{"compound": "Hg5Se4Te", "space_group": "R3m", "method": "PET-OMat-S (machine-learned potential)", "volume per atom [Å^3/atom]": 32.0}
{"compound": "RhLiS2", "space_group": "P-3m1", "method": "PET-OMAD-S (machine-learned potential)", "volume per atom [Å^3/atom]": 15.3}
{"compound": "ZnHg4SeTe4", "space_group": "R3m", "method": "r2SCAN+D3(BJ)-ATM", "volume per atom [Å^3/atom]": 32.4}
{"compound": "NbGaMg4O8", "space_group": "F-43m", "method": "r2SCAN", "volume per atom [Å^3/atom]": 10.6}